We ran r2SCAN on the point defect Ag_Si in alpha-quartz SiO₂ (space group P3₂21) and found that its Bader charge of the Ag atom in charge state +2 is 1.02 e, its Bader charge of the Ag atom in charge state 0 is 1.39 e, its Bader charge of the Ag atom in charge state -1 is 1.27 e, its Bader charge of the Ag atom in charge state -2 is 1.04 e and its Bader charge of the Ag atom in charge state -3 is 0.61 e.
We ran r2SCAN+rVV10 on Ag on Zn's site in ZnTe (space group F-43m) and found that its Bader charge of the Ag atom in charge state 0 is 0.11 e and its Bader charge of the Ag atom in charge state -1 is 0.09 e.
When a top Ag atom (originally bonded to 4 Cl) carrying 1 acac (the surface has 1 Cl fewer) on AgCl(100) (cell area 1.81 nm²) is calculated with r2SCAN+rVV10 (remark: the whole slab distorted, so it may not be the real surface), the Ag Bader charge is 0.64 e, the total net charge on the ligands (Bader) is -0.65 e, the Δz(Ag), outward positive is -0.24 Å, the shortest Ag–surface bond length is 2.57 Å and the remaining surface coordination of the Ag atom, ligands excluded is 2.
We ran r2SCAN+rVV10 on Ag on Sn's site in alpha-SnO (space group P4/nmm) and found that its Bader charge of the Ag atom in charge state -1 is 0.44 e.
We ran r2SCAN on the point defect Ag_Ta in B-Ta₂O₅ and found that its Bader charge of the Ag atom in charge state +3 is 1.39 e, its Bader charge of the Ag atom in charge state -1 is 1.52 e, its Bader charge of the Ag atom in charge state -3 is 1.16 e and its Bader charge of the Ag atom in charge state -4 is 0.81 e.